Computed values

Within RPBE ΔSCF on r²SCAN+rVV10 geometries, a surface Ru atom (bonded to 9 Ru, and to F of the adsorbate; level with the adsorbate-free surface's top heavy atom; one of 2 alike) beside intact adsorbed SF4 on bare Ru(0001) slab (surface coverage 0.99 nm⁻²) (remark: its lab check passed, but had no case like this; at best metastable, as a reacted form is lower) is found to have a core-level Ru 3d5/2 binding energy (from the Fermi level, calibrated to one measured line) of 279.80 eV and a core-level Ru 3d5/2 binding-energy shift (relative to the substrate's own line) of -0.20 eV.

A surface Ru atom (bonded to H, 6 Al and 4 Ru, and to As of the adsorbate; 0.1 Å above the adsorbate-free surface's top heavy atom; one of 2 alike) beside reacted AsH3 (split into AsH (on Al and Ru) and 2 × H (on Ru)) on bare RuAl(110) (coverage 1.00 per nm²) was studied in RPBE ΔSCF on r²SCAN+rVV10 geometries (remark: its lab check passed, but had no case like this; its calibration, in a metal, may not carry over; other products may be lower), where its core-level Ru 3d5/2 binding energy (from the Fermi level, calibrated to one measured line) equals 279.03 eV.